HfZrTi₂Se₈, 2D sheet / PBEsol / work function: 5.32 eV
HfVS₄, 2D sheet, uniaxially strained in-plane by +0.8%, normal to a shortest lattice vector / PBE / work function: 5.94 eV